Simulation summary

compound	system	method	remark	result
OSiO/Ru(0001) adsorption system	-	optB88-vdW//rev-vdW-DF2	the same calculation in rev-vdW-DF2 missed its lab check	formation energy (against H2O(g), SiH4(g) and H2(g)) -1.99 eV
OH adsorbed on the Mo(110) surface precovered with 10.7 × 10^14 O atoms/cm²	surface cell area 1.12 nm²	RPBE//rev-vdW-DF2	the same calculation in rev-vdW-DF2 missed its lab check on clean surfaces; the layer has a lower arrangement that the search missed	formation energy (against H2O(g) and H2(g)) -0.66 eV; change in adsorption energy from the clean surface (positive if weaker) 0.22 eV
Ir(CH₂CCH₂)(CO)₃/Ir(211) adsorption system	-	r2SCAN+rVV10//rev-vdW-DF2	the same calculation in rev-vdW-DF2 missed its lab check; some starts fell apart, so it may be short-lived	formation energy (against Ir(s), CH4(g), H2O(g) and H2(g)) 5.90 eV
low-density a-InGaZnO₄ (5.53 g/cm³) with interstitial F	site occupied as fluoride at defect charge -1, F lying 1.92 and 2.02 Å from two Zn cations and 2.39 Å from one In, electron chemical potential at the CBM, ½F₂ reference state	HSE06 (relaxed in HSE06)	a learned potential made the glass; not checked against measurements; one site in one model	formation energy (charge -1) -3.48 eV
CH₃C(C)OH/Rh(111) adsorption system	-	RPBE//rev-vdW-DF2	the same calculation in rev-vdW-DF2 missed its lab check	formation energy (against CH4(g), H2O(g) and H2(g)) 3.62 eV